Calculations on Sr₂SnRuO₆ (P4/mmm, #123) with DFT (LDA) (remark: doubtful) yield a ΔH_f of -2.35 eV per atom.
Calculations on TaNiAl₂ (I4/mmm, #139) with rev-vdW-DF2 yield a V/N of 14.7 Å^3/atom.
Calculations on Cu₂ScGaO₄ (P-3m1, #164) with B3LYP yield a theoretical band-gap energy of 2.96 eV.
With EAM (force field), we obtain for NiFe (P4mm, #99) (biaxial ε_∥ = -1%, (001) plane) an E(ε) − E(0) of 0.959 meV/atom and an average in-plane normal stress (+ tensile, − compressive) of -1.455 GPa.
Calculations on InGa₃P₂Sb₂ (R3m, #160) with DFT (LDA) yield a V/N of 25.0 Å^3/atom.
With DFT (PBEsol), we obtain for GeSi₂N₄ (R3m, #160) (under 4 GPa) a theoretical band-gap energy of 2.55 eV.
Calculations on CdZnSSe (P3m1, #156) (biaxial ε_∥ = +3%, (11-20) plane) with DFT (r2SCAN) yield an orientationally averaged effective hole mass (harmonic average) of 0.381 m0, an E(ε) − E(0) of 13.34 meV/atom and an average in-plane normal stress (+ tensile, − compressive) of 3.075 GPa.
Calculations on SnGe (P3m1) (+1% biaxial strain in the (0001) plane) with GFN1-xTB (tight binding) yield an E(ε) − E(0) of 1.775 meV/atom and an average in-plane normal stress (+ tensile, − compressive) of 0.964 GPa.